{"compound": "low-density amorphous InGaZnO4 (5.24 g/cm³)", "system": "O atom (bonded to 3 In; 3.95 Å from the defect) at interstitial H (charge +1; as a hydroxyl; nearest metals Zn at 2.5 Å, In at 2.7 Å, Ga at 3.2 Å, Ga at 3.4 Å and Zn at 3.5 Å)", "method": "LAK on r2SCAN geometries", "remark": "such values missed their lab check; a learned potential made the glass", "quadrupole coupling C_Q of ¹⁷O [MHz]": 4.30}